First-principles data

According to r2SCAN+rVV10, one adsorbed Na atom on an Mo(100) substrate (remark: this method missed its lab check on barriers; the slab's magnetism may be an artefact) has an adatom migration barrier for hopping in the most favourable direction of 0.099 eV.
At the RPBE level, a single N adatom on Zn(0001) (remark: the same calculation in r2SCAN+rVV10 missed its lab check on barriers) shows an adatom migration barrier for hopping in the most favourable direction of 0.570 eV.
At the PBEsol level, a single adsorbed tungsten atom on (110)-oriented tantalum strained 1.5% in biaxial tension (remark: not checked against measurements) shows an adatom migration barrier for hopping in the most favourable direction of 0.858 eV.
At the r2SCAN+rVV10 level, an isolated Ir adatom on Au(111) under 1.5% biaxial compressive strain (remark: not checked against measurements; functionals disagree on its spin) shows an adatom migration barrier for hopping in the most favourable direction of 0.093 eV and an E$_a$ (exchange mechanism, adatom with surface atom) of 0.636 eV.
According to HSE06//r2SCAN+rVV10, a single Sn adatom on monolayer WSe$_2$ (remark: the same calculation in r2SCAN+rVV10 missed its lab check on barriers) has an adatom migration barrier for hopping in the most favourable direction of 0.325 eV.
At the r2SCAN+rVV10 level, a single C adatom on monolayer WS$_2$ (remark: this method missed its lab check on barriers; assumes that the spin changes freely along the path) shows an adatom migration barrier for hopping in the most favourable direction of 0.753 eV.
According to HSE06//r2SCAN+rVV10, a single F atom adsorbed on monolayer 1T-ZrS$_2$ (remark: the same calculation in r2SCAN+rVV10 missed its lab check on barriers; the program warned about an electronic state; may depend on the cell and k-mesh) has an adatom migration barrier for hopping in the most favourable direction of 0.767 eV.
According to PBEsol, a single Bi adatom on monolayer MoSe2 (remark: the same calculation in r2SCAN+rVV10 missed its lab check on barriers; a closer site of lower spin may have been missed) has an adatom migration barrier for hopping in the most favourable direction of 0.062 eV.